First-principles data

Cd₅S₄Te (100) (I4̄m2, no. 119) (8.5 Å film) was studied in r2SCAN+rVV10, where its CBM depth below vacuum equals 4.14 eV.

A two-dimensional crystal of CdSnSCl₂ (Cmcm, no. 63) (2 layers) was studied in r2SCAN+rVV10, where its CBM depth below vacuum equals 3.05 eV.

Within mBEEF, CaZnSbH (112̄0) (R3m, no. 160) (4.3 Å film) is found to have a CBM depth below vacuum of 2.80 eV.

Within DFT (r2SCAN), Cd₃Zn₂SeTe₄ (112̄0) (R3m, no. 160) (6.6 Å film) is found to have a CBM depth below vacuum of 3.62 eV.

Within hybrid DFT (HSE06), CuGa₂AsSe₂ (010) (Cmc2₁, no. 36) (10.3 Å film) is found to have a CBM depth below vacuum of 3.77 eV.

Within DFT (r2SCAN), BaCaCdAs₂ (100) (Cmc2₁, no. 36) (4.4 Å film) is found to have a CBM depth below vacuum of 1.65 eV.

The (11-20) surface of CsTlTe (P3m1) (12.4 Å film) was studied in hybrid DFT (HSE06), where its CBM depth below vacuum equals 2.30 eV.

A two-dimensional crystal of PbFAt (P4/nmm, no. 129) (2 layers) was studied in r2SCAN+rVV10, where its CBM depth below vacuum equals 4.18 eV.

Within HISS, ScBiO₃ (001) (P2₁/c, no. 14) (11.3 Å film) is found to have a CBM depth below vacuum of 1.90 eV.

Sn₂GeSi₂ (001) (C2/m, no. 12) (11.5 Å film, hydrogen-capped) was studied in DFT-PBEsol, where its CBM depth below vacuum equals 3.99 eV.

The (001) surface of InGa2AlSe6 (C2/c) (9.8 Å film) was studied in DFT (LDA), where its CBM depth below vacuum equals 4.91 eV.

A two-dimensional crystal of SnTeS₄ was studied in hybrid DFT (HSE06), where its CBM depth below vacuum equals 4.89 eV.

A neutral Sb-on-Te antisite (6-fold site) in a sheet of Bi2Sb2Se3Te3 (20-atom cell) was studied in LAK, where its CBM depth below vacuum equals 4.87 eV.

The (10-10) surface of Al3AsSb2 (P63mc) (3.7 Å film) was studied in rSCAN, where its CBM depth below vacuum equals 3.56 eV.

Cd₂ZnSeTe₂ (100) (I4̄m2, no. 119) (8.8 Å film) was studied in HSEsol, where its CBM depth below vacuum equals 3.75 eV.

Within r2SCAN+D4+SOC, BaCuBSe₃ (001) (C2/m, no. 12) (14.1 Å film) is found to have a CBM depth below vacuum of 3.23 eV.